Computed values

Cl on O's site in amorphous In-Ga-Zn oxide (In:Ga:Zn = 10:1:1) (at an O site originally bonded to In at 2.01 Å, In at 2.12 Å, In at 2.14 Å) was studied in HSE06 (relaxed in HSE06) (remark: a learned potential made the glass; not checked against measurements; one site in one model; one of its charges may have a lower form; includes a lasting rearrangement of the glass), where its Ec − ε(1-/1+) equals -0.92 eV.
the elementary step ZrF4(ads) + AlCl3(ads) → AlCl3F(ads) + ZrF3(ads) on Al-terminated D0_23 ZrAl3(110) was studied in optB88-vdW//rev-vdW-DF2 (remark: the same calculation in rev-vdW-DF2 missed its lab check), where its activation energy relative to the separately adsorbed reactants equals 1.25 eV.
A C atom (bonded to 2 H, N and C; C-N 1.46 Å, C-C 1.52 Å) of intact adsorbed Zr(NEtMe)4 on bare Ir(111) (coverage 0.63 per nm²) was studied in RPBE ΔSCF on r²SCAN+rVV10 geometries (remark: its lab check passed, but had no case like this), where its C 1s binding energy (referenced to the Fermi level, calibrated to one measured line) equals 284.73 eV.
Within PBEsol on r²SCAN geometries, an extra Ge atom in amorphous TiO2 (charge +4, mean over cells) (remark: not checked against measurements; a learned potential made the glass; a lower path may be missing) is found to have a diffusion barrier for 10 Å of travel starting at the global-minimum site of 2.70 eV.
Within harmonic transition-state theory on rev-vdW-DF2, the reaction Mo((CH3)3CN)2Cl2* → Mo(CH3C(CH2)(CH3)N)((CH3)3CN)Cl2* + H* on Mo(110) precovered with 5.7 CH3 per nm² (slab area 1.75 × 10⁻¹⁴ cm² per cell) (remark: this method missed its lab check on clean surfaces' barriers; may be too fast, as any rise to the separated fragments isn't counted) is found to have a decadic logarithm of the reactive sticking coefficient at 300 °C in the absence of blocking by the layer of 0.0.
Within binary-encounter-Bethe (BEB) theory on G0W0 levels//ωB97X-D3(BJ), gaseous CoCp(PH3) (name: (cyclopentadienyl)(phosphine)cobalt) (remark: not checked against measurements) is found to have a σ_ion (total, electron impact, 50 eV) of 20.6 Å², a σ_ion (total, electron impact, 70 eV) of 21.8 Å², a σ_ion (total, electron impact, 100 eV) of 21.5 Å², a σ_ion (total, electron impact, 200 eV) of 17.6 Å², a σ_ion (total, electron impact, 500 eV) of 10.8 Å² and a σ_ion (total, electron impact, 1000 eV) of 6.68 Å².
One impact of a neutral 15 eV Ar atom on Si0.5Ge0.5(100)-(2×1), with one Cl on each dimer atom (incident along the normal, aimed at a point 0.1 Å from the highest Si atom, on a line that passes 0.64 Å from Cl 1.9 Å above the top and 0.10 Å from Si at the top, slab at 0 K, at the moment of the greatest force on the projectile) was studied in RPBE on r²SCAN geometries (remark: not checked against measurements; one trajectory, not a mean), where its E_pot relative to the resting slab plus the isolated projectile equals 7.40 eV.
Within r2SCAN, an O atom (bonded to 1 In and 3 Zn; 3.54 Å from the defect) at an O vacancy holding two H (charge +2; as one H on metal and a hydroxyl; the missing O was bonded to 1 Ga and 3 Zn; nearest metals Ga at 1.6 Å, Zn at 2.1 Å, Zn at 2.1 Å, Zn at 2.6 Å and In at 3.4 Å) in In-Ga-Zn oxide (amorphous, 1:3:6 metal atomic ratio) (remark: not checked against measurements; a learned potential made the glass; without the cell's charged background, about 0.2 eV higher per unit of positive charge; with the core hole its sign may differ) is found to have an initial-state O 1s core-level shift (CLS) from the mean O binding energy in the defect-free film of -0.11 eV and an O 1s binding energy shift in the initial-state approximation, relative to the same atom without the defect of 0.14 eV.
the metathesis reaction GeH3Cl + BH3 → GeH4 + BH2Cl in the gas phase was studied in transition-state theory with Eckart tunneling on CCSD(T)//ωB97X-D3(BJ) (remark: not checked against measurements; its basis overbinds saddles with such heavy atoms, so the barrier is probably too low), where its log₁₀[k∞(100 °C)/(cm³ molec⁻¹ s⁻¹)] equals -20.2, its log₁₀[k∞(200 °C)/(cm³ molec⁻¹ s⁻¹)] equals -18.6, its log₁₀[k∞(300 °C)/(cm³ molec⁻¹ s⁻¹)] equals -17.6 and its log₁₀[k∞(400 °C)/(cm³ molec⁻¹ s⁻¹)] equals -16.8.
Within harmonic transition-state theory on r²SCAN+rVV10//rev-vdW-DF2, BF2(ads) → BF(ads) + F(ads) on the Pt(111) surface (remark: the same calculation in rev-vdW-DF2 missed its lab check on barriers) is found to have a log10 k_fwd (s⁻¹) at 200 °C of -1.2, a log10 k_fwd (s⁻¹) at 300 °C of 1.1, a log10 k_fwd (s⁻¹) at 400 °C of 2.8 and a 300 °C reverse rate constant per site at unit coverages, log10(k/s⁻¹) of 10.2.
One impact of a neutral 75 eV Ar atom on adsorbate-free buckled-dimer Si(100)-p(2×2) surface (incident along the normal, aimed at a point 0.1 Å from the middle of the widest gap between the top atoms, on a line that passes 2.00 Å from Si 1.4 Å below the top and 0.10 Å from Si 2.7 Å below the top, slab at 0 K, at maximum force on the projectile) was studied in r²SCAN+rVV10 on r²SCAN geometries (remark: not checked against measurements; one trajectory, not a mean), where its E_pot relative to the resting slab plus the isolated projectile equals 33.96 eV.
intermetallic RuTi(1 1 1) (Pm-3m) (slab thickness 15.9 Å, surface cell 1×1, ions relaxed, plane spacing d = 0.89 Å at the cut, as-cut terminations Ti and Ru, Ti side, Ti atom nearest the vacuum) was studied in r2SCAN (remark: r2SCAN probably overstates the clean faces' magnetism), where its outward relaxation relative to the bulk-terminated position equals -0.15 Å, its in-plane displacement from the bulk position equals 0.00 Å, its q_Bader equals 1.15 e, its d_min(Ti-Ru) equals 2.495 Å and its atomic moment μat equals 0.00 Bohr magnetons.
Within optB88-vdW//rev-vdW-DF2, the reaction TaCpN* → Ta(Cp)* + N* on N-terminated ε-TaN(10-11) (remark: the same calculation in rev-vdW-DF2 missed its lab check; the saddle has no imaginary mode on a rigid slab) is found to have an energy barrier for the surface reaction from the adsorbed initial state of 1.00 eV.
The band of the rock of CH3 bonded to N (mixed with the umbrella of CH3 bonded to Si; the highest in wavenumber of 3 such; one mode per cell) at the reacting site after the step SiMe3* → SiMe2* + Me* (earlier: SiMe3(NMe2) dissociates at its bond to NMe2) on bare aluminum (111) substrate (computational cell 1.1 nm² in area) was studied in r²SCAN+rVV10 (remark: not checked against measurements; the product may have lower forms), where its IR intensity per cell with the field normal to the surface equals 0.7 km/mol.
Within r2SCAN, an O atom (bonded to 2 Ga and 1 Zn; 2.04 Å from the defect) at interstitial H (charge +1; as a hydroxyl; nearest metals Ga at 2.3 Å, Ga at 2.4 Å, Zn at 2.5 Å, Zn at 2.9 Å and Ga at 3.1 Å) in In-Ga-Zn oxide (amorphous, 1:3:2 metal atomic ratio) (remark: not checked against measurements; a learned potential made the glass; includes a lasting rearrangement of the glass; without the cell's charged background, about 0.2 eV higher per unit of positive charge; with the core hole its sign may differ) is found to have an initial-state O 1s core-level shift (CLS) from the mean O binding energy in the defect-free film of -0.03 eV and an O 1s binding energy shift in the initial-state approximation, relative to the same atom without the defect of 0.12 eV.
Within HSE06-D3(BJ)//r²SCAN+rVV10, the reaction O-H* + SnMe(NMe2)3 → O-SnMe(NMe2)2* + HNMe2 (first ligand exchange) on hydroxylated α-Al2O3(0001) with 15.3 bridging OH per nm² (simulation box cross-sectional area: 1.37 nm2) (remark: r2SCAN+rVV10 missed its lab check on barriers) is found to have a transition-state energy above the adsorbed reactants of 0.78 eV, a transition state energy ETS referenced to the non-interacting reactants of -0.46 eV and an Ea,rev (from adsorbed products) of 0.01 eV.
Ba on Al's site in GaAl7N8 (Cm) (an ordered alloy, on the 2a site with 4 N neighbours at a mean 1.90 Å, in the growth that favours it most, with chemical potentials relative to the elements of -1.44 eV for Ba and -2.23 eV for Al) was studied in r²SCAN with HSE06 band edges (remark: not converged with the cell's size; not checked against measurements), where its defect formation energy at the valence band maximum (q = -1) equals 8.54 eV and its ΔHf (EF = E_VBM + Eg/2) equals 5.93 eV.
A complex of a Be substitutional and a Sn substitutional (Be_C–Sn_C) in cubic diamond (carbon) (charge -1, spin 1/2, about C3v symmetry, nucleus: C with 4 C at 1.54 Å, 3.95 Å from the atom with the most spin) was studied in r²SCAN on HSE06 geometries (remark: in a test radical the isotropic part was over 25% off the all-electron value), where its isotropic HFCC for ¹³C equals 17.8 MHz and its b(¹³C) (where A∥ = a + 2b) equals 0.20 MHz.
An O vacancy (charge +1; the missing O was bonded to 2 Ga and 1 Zn; nearest metals Ga at 1.8 Å, Zn at 1.9 Å, Ga at 2.2 Å, Ga at 2.7 Å and Zn at 3.3 Å) in amorphous Ga-Zn mixed oxide with a molar Ga-to-Zn ratio of 2:1 was studied in HSE06 on r²SCAN geometries (remark: not checked against measurements; a learned potential made the glass; this form is never the stable one in HSE06), where its rms EPR linewidth ΔB_rms (whole pattern, In, Ga and H hyperfine structure) equals 90.1 mT, its rms EPR linewidth ΔB_rms (whole pattern, In, Ga and H hyperfine structure, top-contributing nucleus left out) equals 4.6 mT and its spin participation number divided by the number of atoms in the cell (N ≈ 170) equals 0.032.
A neutral Se atom on Ge's site in (111) face of germanium capped with hydrogen atoms (slab model with a 1.25 nm² lateral cell) was studied in r²SCAN+rVV10 (remark: this method missed its lab check), where its E_seg, L8 → L1 (negative if favorable) equals -0.64 eV, its ΔE_seg from layer 8 to layer 4 (negative values favour segregation) equals 0.03 eV and its segregation energy from layer 8 to the surface layer, with the site's H released as ½ H2 gas (negative if favorable) equals -1.34 eV.
Within RPBE on r²SCAN geometries, a Hf dopant on a Ti site (Hf_Ti) in titanium diboride (P6/mmm) (remark: not checked against measurements; may not be converged with the cell's size) is found to have a Hf impurity formation energy, referenced to bulk Hf and bulk Ti of 0.50 eV.
aqueous [Ag(C2O4)(OH)]²⁻ (linear, singlet, ligand bound by 1 carboxyl O; ligand, in any protonation state: oxalate) was studied in B3LYP-D4/C-PCM with no outer waters, where its r(Ag–O_carboxyl) equals 2.131 Å and its r(Ag-OH) equals 2.082 Å.
Within rev-vdW-DF2, H2* splitting into 2 H* on Rh(211) precovered with 2.2 MeCp per nm² (slab area 1.78 × 10⁻¹⁴ cm² per cell) (remark: this method missed its lab check on clean surfaces' barriers; no saddle, as the path falls straight to the products) is found to have an energy of the highest point on the proposed reaction path with respect to the isolated adsorbed products of 0.64 eV.
Within rev-vdW-DF2, SiH2Cl(ads) on (Ni,Si)-terminated NiSi(111) with preadsorbed Ni (7.8 nm⁻²) (slab area 1.16 × 10⁻¹⁴ cm² per cell) (remark: this method missed its lab check on clean surfaces; an adsorbed state may be short-lived) is found to have a formation energy w.r.t. SiH4(g) + HCl(g) + H2(g) of -2.59 eV and an adsorption energy penalty vs. the clean surface (positive = weaker binding) of -0.83 eV.